Within r²SCAN, Na2CuAs [Cmcm] (at 300 K) is found to have a phononic part of the thermal conductivity for heat flow along the crystallographic a axis of 1.8 W/(m K), a κL along b of 1.9 W/(m K) and a lattice part of the thermal conductivity along c of 2.8 W/(m K).